Calculated properties

CsVS2O8 (C2/m, monoclinic) by DFT-HSE06 -> maximum atom-resolved spin moment 1.867 μ_B